Calculations on orthorhombic intermetallic WMoRuCu (space group Pmm2, No. 25) with r²SCAN yield a λ of 0.871 and an electron mean free path at 300 K of 3.266 nm.
Calculations on orthorhombic intermetallic Ta5Pt3 (space group Cmmm, No. 65) with r²SCAN yield a λ of 0.742 and an electron mean free path at 300 K of 3.191 nm.
With r²SCAN, we obtain for orthorhombic Ge3 Mo1 Si1 W1 (space group Amm2, No. 38) a λ of 0.120 and an electron mean free path at 300 K of 27.34 nm.
Calculations on orthorhombic intermetallic TaVW2 (space group Imm2, No. 44) (in the TaNbW2 lattice) with PBEsol yield a λ of 0.402 and an electron mean free path at 300 K of 7.831 nm.
With r²SCAN, we obtain for orthorhombic intermetallic V5Mo3 (space group Cmmm, No. 65) a λ of 0.597 and an electron mean free path at 300 K of 4.636 nm.
With r²SCAN, we obtain for LaAuInGa2 (space group Imm2) a λ of 0.358 and an electron mean free path at 300 K of 10.22 nm.
With r²SCAN, we obtain for cubic intermetallic Ir2ZnAl (space group Fm-3m, No. 225) a λ of 0.120 and an electron mean free path at 300 K of 41.08 nm.
Calculations on orthorhombic Ge1 Ni1 Pd5 Si2 (space group Amm2, No. 38) with r²SCAN yield a λ of 0.300 and an electron mean free path at 300 K of 10.41 nm.
Calculations on monoclinic intermetallic WMo (space group P21/m, No. 11) with PBEsol yield a λ of 0.340 and an electron mean free path at 300 K of 14.78 nm.
With r²SCAN, we obtain for Sc3AlO (space group Pmmm) a λ of 0.295 and an electron mean free path at 300 K of 5.969 nm.
Calculations on orthorhombic Al1 As1 Ga1 N1 (space group P2221, No. 17) (biaxial ε∥ = -1%, (010) plane) with PBEsol yield a λ of 0.360 and an electron mean free path at 300 K of 7.841 nm.
With r²SCAN, we obtain for orthorhombic platinum silicide (PtSi2) (space group Cmce, No. 64) (in the NiSi2 lattice) a λ of 0.383 and an electron mean free path at 300 K of 10.37 nm.
With PBEsol, we obtain for cubic intermetallic MgTiZn2 (space group Fm-3m, No. 225) (remark: doubtful: two programs disagree under PBEsol) a λ of 0.170.
With r²SCAN, we obtain for cubic scandium tantalum oxide (Sc3TaO) (space group Pm-3m, No. 221) a λ of 1.120 and an electron mean free path at 300 K of 1.526 nm.
With r²SCAN, we obtain for orthorhombic zirconium hafnium nitride (Zr2HfN) (space group Immm, No. 71) a λ of 0.350 and an electron mean free path at 300 K of 6.219 nm.
With r²SCAN, we obtain for orthorhombic intermetallic Ca2NiCu (space group Amm2, No. 38) a λ of 0.140 and an electron mean free path at 300 K of 18.84 nm.